compound & symmetry & functional & formation energy per atom [eV/atom] \\
\hline
BaY$_{6}$Mg$_{2}$O$_{12}$ (barium yttrium magnesium oxide) & P$\bar{6}$, hexagonal & r²SCAN & -3.4 \\